Computed values

4H-SiC, Ti dopant on a Si site neighboring an interstitial F atom (Ti_Si–F_i), 4H polytype, charge 0, spin 1/2, on the quasi-cubic site of Si, about Cs symmetry, nucleus: C with 4 Si at 1.91 to 1.99 Å and 1 Ti at 2.20 Å, 2.2 Å from the atom with the most spin; HSE06 (remark: this charge is never the stable one); smallest-magnitude principal value of the ¹³C hyperfine tensor 1.23 MHz; ¹³C hyperfine principal value A_2 (intermediate in magnitude) -10.4 MHz; largest-magnitude principal value of the ¹³C hyperfine tensor -13.9 MHz; core spin-polarisation contribution to the ¹³C Fermi contact term -3.61 MHz